CrOF (Cmcm, No. 63) was studied in r2SCAN+U+rVV10 shifted to the HSE06 gap, where its refractive index at long wavelengths equals 1.82, its electronic permittivity equals 3.29, its refractive index at 589 nm equals 1.86, its birefringence at long wavelengths equals 0.205, its birefringence at 589 nm equals 0.242 and its Abbe number equals 28.
Within r2SCAN+rVV10 shifted to the HSE06 gap, Tl4AtCl3 (Cmmm, No. 65) is found to have a refractive index at long wavelengths of 2.25, an electronic permittivity of 5.05, a refractive index at 589 nm of 2.40, a birefringence at long wavelengths of 0.011, a birefringence at 589 nm of 0.026 and an onset of direct absorption at 1 per μm of 2.69 eV.
InIrTi6 (Pm-3, No. 200) was studied in r²SCAN, where its mean Bader basin volume (Ti) equals 13.0 Å³, its mean Bader basin volume (Ir) equals 29.4 Å³ and its mean Bader basin volume (In) equals 26.2 Å³.
Within r2SCAN+rVV10, Y3SbAs2 (P-3m1, No. 164) is found to have a reflectance (450 nm) of 37 %, a reflectance (550 nm) of 40 %, a reflectance (633 nm) of 38 % and a reflectance (650 nm) of 37 %.
RbCOF3 (rubidium trifluoromethoxide) (P21/c, No. 14) was studied in HSE, where its calculated band gap equals 8.3 eV.
Ta4Co5Sb5 (I-4) was studied in r²SCAN, where its hole mass (in the ab plane) equals 3.4 m_e and its hole mass (along c) equals 1.6 m_e.
La2Fe2O5S2 (C2/m) was studied in r2SCAN shifted to the HSE06 gap, where its refractive index at long wavelengths equals 2.24, its electronic permittivity equals 5.04, its refractive index at 589 nm equals 2.36, its birefringence at long wavelengths equals 0.249, its birefringence at 589 nm equals 0.290 and its Abbe number equals 14.
Ru15Sr16O48 (P-1, No. 2) was studied in r²SCAN, where its mean Bader charge (Sr) equals 1.63 e, its mean Bader charge (Ru) equals 1.90 e and its mean Bader charge (O) equals -1.14 e.
HfScSi2 (Amm2, No. 38) was studied in r²SCAN, where its mean Bader charge (Sc) equals 1.46 e, its mean Bader charge (Hf) equals 1.33 e and its mean Bader charge (Si) equals -1.40 e.
Within r²SCAN, Cu2BiLa3O8 (P4mm, No. 99) is found to have a nearest neighbours (Cu–O) of 1.99 Å, a nearest neighbours (Bi–O) of 2.31 Å and a nearest neighbours (La–O) of 2.34 Å.
Sn2Rh2Mg (P4/mbm, No. 127) was studied in r²SCAN, where its interband ε2 (3 eV) equals 10 and its interband ε2 (5 eV) equals 13.
SnZnCa (P63mc, No. 186) was studied in r²SCAN, where its interband ε2 (3 eV) equals 15 and its interband ε2 (5 eV) equals 5.7.
Within r²SCAN, SnGeF6 (Fm-3m) is found to have an electrons per atom (filled shells, Ge 4p) of 0.7, a band centre from the valence band top (filled shells, Ge 4p) of -5.73 eV, an electrons per atom (filled shells, F 2p) of 5.6 and a band centre from the valence band top (filled shells, F 2p) of -3.76 eV.
Ga5La4Ca (P4/mmm, No. 123) was studied in r²SCAN, where its unscreened plasma energy of free electrons equals 3.54 eV, its least unscreened plasma energy over polarisations equals 3.08 eV, its lowest plasmon equals 11.32 eV, its plasmonic quality −ε1/ε2 at 633 nm equals 0.22, its sunlight absorbed by an opaque piece equals 38 % and its daylight through a 10 nm film equals 19 %.
Pt2Mg3Ba2 (C2/m, No. 12) was studied in r²SCAN, where its field gradient Vzz (Ba) equals -11.4 ×10²¹ V/m², its field gradient's asymmetry (Ba) equals 0.37, its quadrupole coupling size (Ba) equals 65.3 MHz and its highest NQR line (Ba) equals 33.4 MHz.
CuPd9Ta2 (P4/mmm, No. 123) was studied in r²SCAN, where its calculated band gap with spin-orbit coupling equals 0.00 eV.